According to PBEsol+D4, cesium sodium indium chloride [Fm3̄m] has an atomic volume of 28.2 Å3/atom.